compound, space group, system, method, remark, result
SnGeSe4, -, "Bi replacing Sn (BiSn) in a sheet, 1 out of 4", r²SCAN, doubtful, substitution energy E_sub 0.93 eV
ScGe, I41/amd, "(101) surface, 7.6 Å film", r2SCAN+SOC, -, DOS within ~0.2 eV of E_F 0.609 states/eV per atom
orthorhombic Sc5Rh2Au, "Fmmm, orthorhombic", -, GGA-PBEsol, -, DOS within ~0.4 eV of E_F 0.943 states/eV per atom
hexagonal TaIrRh, "P63/mmc, hexagonal", "neutral Ir-on-Ta antisite defect (IrTa), supercell size: 36 atoms, reference: pure elements", PET-OMat-S (machine-learned potential), -, ΔE_f 2.54 eV